Simulation summary

Within r2SCAN, a (111)-oriented surface of cubic Mn3TaN4 (space group P-43m, No. 215) is found to have a surface energy γ of 1.60 J m-2.